Computed values

silver aluminium sulfide (AgAlS2) (P3m1, trigonal) / DFT-r2SCAN / conduction-band density of states effective mass: 0.30 mₑ / hole density-of-states effective mass: 3.64 mₑ / minimum CB to CB+1 separation ΔE_min around the CBM: 2.93 eV / smallest principal value of the conduction-band effective mass tensor: 0.19 mₑ / maximum directional electron effective mass: 0.33 mₑ / splitting between the spin-up and spin-down conduction band minima: 0.00 eV